{"formula": "CsGeSbI6", "sg": "P-31m", "xc": "r²SCAN", "conduction-band effective mass [m_e]": 1.01}
{"formula": "Mg₃Cd₂ZnSe₆", "sg": "P4̄m2, tetragonal", "xc": "HSEsol", "conduction-band effective mass [m_e]": 0.16}
{"formula": "SrCuSeF", "sg": "P4/nmm, tetragonal", "case": "-1.5% biaxial strain in the (001) plane", "xc": "r²SCAN", "conduction-band effective mass [m_e]": 0.28}
{"formula": "NaIn₃As₂Se₂", "sg": "P4̄m2, tetragonal", "case": "on the lattice of CuIn3As2Se2", "xc": "PBEsol", "conduction-band effective mass [m_e]": 0.06}
{"formula": "LaYAl₂O₆", "sg": "Imm2, orthorhombic", "xc": "r2SCAN+rVV10", "conduction-band effective mass [m_e]": 0.75}
{"formula": "Ge2HCl5", "sg": "P21/c", "xc": "r2SCAN+D3(BJ)", "conduction-band effective mass [m_e]": 1.47}
{"formula": "C6H5FN2", "sg": "P-1", "case": "at 3 GPa", "xc": "r2SCAN+D4", "remark": "doubtful", "conduction-band effective mass [m_e]": 4.63}
{"formula": "4H-GeC", "sg": "P6₃mc, hexagonal", "case": "-4.5% uniaxial strain along [0001]", "xc": "LMBJ", "conduction-band effective mass [m_e]": 0.36}
{"formula": "C₈H₈ClNO₆", "sg": "P1̄, triclinic", "case": "at 4 GPa", "xc": "LDA", "conduction-band effective mass [m_e]": 2.24}
{"formula": "C₂MgN₂Se₂", "sg": "P2₁/c, monoclinic", "xc": "rVV10", "conduction-band effective mass [m_e]": 1.23}
{"formula": "Li₃ClI₂", "sg": "Imm2, orthorhombic", "xc": "PBEsol", "conduction-band effective mass [m_e]": 0.39}
{"formula": "MgZn5S4Se2", "sg": "P3m1", "case": "at 1 GPa", "xc": "HSE06", "conduction-band effective mass [m_e]": 0.19}
{"formula": "As₄SO₇", "sg": "P1̄, triclinic", "case": "on the lattice of P4SO7", "xc": "rev-vdW-DF2", "conduction-band effective mass [m_e]": 1.42}
{"formula": "hemusite (Cu₆SnMoS₈)", "case": "+3.6% shear strain between [110] and [001]", "xc": "HSE06", "remark": "doubtful", "conduction-band effective mass [m_e]": 1.95}
{"formula": "wolframite InTaO4", "sg": "P2/c", "case": "-1% biaxial strain in the (010) plane", "xc": "mBJ", "conduction-band effective mass [m_e]": 1.22}
{"formula": "W₂MoSe₆", "sg": "P6̄m2, hexagonal", "xc": "rev-vdW-DF2", "conduction-band effective mass [m_e]": 0.57}
{"formula": "C4H6Cl10Ge4", "sg": "P-1", "xc": "rVV10", "conduction-band effective mass [m_e]": 1.56}
{"formula": "Bi₆O₈S", "sg": "R3̄, rhombohedral", "xc": "PBEsol", "conduction-band effective mass [m_e]": 0.39}
{"formula": "C₈H₈Cl₄", "sg": "P2₁/c, monoclinic", "xc": "PBEsol+D3", "conduction-band effective mass [m_e]": 2.69}
{"formula": "CsBaH₃", "sg": "Pm3̄m, cubic", "xc": "PBEsol+SOC", "conduction-band effective mass [m_e]": 0.48}
{"formula": "Mg₂Cd₂ZnTe₅", "sg": "Imm2, orthorhombic", "xc": "AK13", "conduction-band effective mass [m_e]": 0.27}
{"formula": "MgZn₃S₄", "sg": "P4̄3m, cubic", "xc": "HISS", "conduction-band effective mass [m_e]": 0.22}
{"formula": "BiOI", "case": "sheet, +1.5% biaxial strain in its plane", "xc": "WC", "conduction-band effective mass [m_e]": 0.17}
{"formula": "alpha-AgAlO₂", "case": "-0.75% uniaxial strain along [11-20]", "xc": "WC", "conduction-band effective mass [m_e]": 0.48}